Calculated properties

Ta3AlC2 in P63/mmc, +0.5% uniaxial strain along [0001] / r²SCAN+SOC / near-Fermi-level density of states (DOS, window half-width ≈ 0.4 eV): 0.168 states/eV per atom / strain energy: 0.340 meV atom⁻¹ / longitudinal stress in uniaxial tension (+) or compression (−): 1.715 GPa
La4Pd3O8 in I4/mmm, +1.6% biaxial strain in the (001) plane, other dimensions held / r²SCAN+SOC / near-Fermi-level density of states (DOS, window half-width ≈ 0.4 eV): 0.153 states/eV per atom
Pt6TaSi4 in P-6m2 / DFT-r2SCAN / near-Fermi-level density of states (DOS, window half-width ≈ 0.4 eV): 0.399 states/eV per atom
B1-molybdenum mononitride / DFT-r2SCAN / near-Fermi-level density of states (DOS, window half-width ≈ 0.4 eV): 0.824 states/eV per atom / highest Gamma-point phonon wavenumber of the calculated cell: 378.0 cm^-1
Ni3AgCu2O6 in C2/m / DFT-r2SCAN (remark: doubtful) / near-Fermi-level density of states (DOS, window half-width ≈ 0.4 eV): 0.144 states/eV per atom / spin polarization near the Fermi level: 64.88 % / highest Gamma-point phonon wavenumber of the calculated cell: 524.5 cm^-1 / maximum spin magnetic moment on a single atom: 1.560 μB
TaNbW2Mo8 in P-1, +1.2% biaxial strain in the (100) plane / DFT-HSE06 / near-Fermi-level density of states (DOS, window half-width ≈ 0.4 eV): 0.383 states/eV per atom / avg. in-plane stress (+ = tension): 5.246 GPa
ordered Nb3Te0.5Se0.5 in Pm-3 / DFT-PBEsol / near-Fermi-level density of states (DOS, window half-width ≈ 0.4 eV): 0.560 states/eV per atom / G_VRH: 88.19 GPa / Hill Young's modulus E_H: 227.8 GPa / highest Gamma-point phonon wavenumber of the calculated cell: 279.4 cm^-1 / mixing enthalpy with respect to Pm-3n Nb3Te and Pm-3n Nb3Se: 17.12 meV atom⁻¹ / Voigt-Reuss-Hill Poisson ratio ν_VRH: 0.291
Ta2VFeCo2 in C2/m / r²SCAN+SOC / near-Fermi-level density of states (DOS, window half-width ≈ 0.4 eV): 1.078 states/eV per atom / mixing enthalpy with respect to R-3m Ta2VFe3 and R-3m Ta2VCo3: 45.62 meV atom⁻¹